triclinic BiCoO<sub>5</sub>As (space group P-1, #2), calculated at 300 K | r²SCAN+U | κ<sub>L</sub> along a: 3.6 W/(m·K) | b-axis lattice thermal conductivity: 2.8 W/(m·K) | lattice thermal conductivity κ<sub>l</sub> in the c direction: 3.8 W/(m·K)
Mg6Sn2Si (space group Immm), at 600 K | r2SCAN meta-GGA | κ<sub>L</sub>: 2.4 W/(m·K) | phonon thermal conductivity of the isotopically pure crystal: 2.4 W/(m·K) | κ<sub>ph</sub> with boundary scattering for 100 nm grains: 1.8 W/(m·K) | lattice thermal diffusivity α<sub>L</sub>: 1.4 mm²/s | constant-volume volumetric heat capacity ρc_v: 1.68 MJ/(m³ K) | anharmonic phonon line width in % of frequency (heat-capacity-weighted average): 3.3
SmOBr (space group P4/nmm), at 300 K | r²SCAN+rVV10 | κ<sub>L</sub>: 6.6 W/(m·K) | phonon thermal conductivity of the isotopically pure crystal: 6.7 W/(m·K) | κ<sub>ph</sub> with boundary scattering for 100 nm grains: 5.1 W/(m·K) | lattice thermal diffusivity α<sub>L</sub>: 3.7 mm²/s | constant-volume volumetric heat capacity ρc_v: 1.77 MJ/(m³ K) | anharmonic phonon line width in % of frequency (heat-capacity-weighted average): 1.4
tetragonal silver cadmium aluminum oxide AgCd<sub>2</sub>AlO<sub>4</sub> (space group I-42m, #121), calculated at 300 K | r2SCAN meta-GGA | κ<sub>L</sub> along a: 1.2 W/(m·K) | b-axis lattice thermal conductivity: 1.2 W/(m·K) | lattice thermal conductivity κ<sub>l</sub> in the c direction: 1.1 W/(m·K)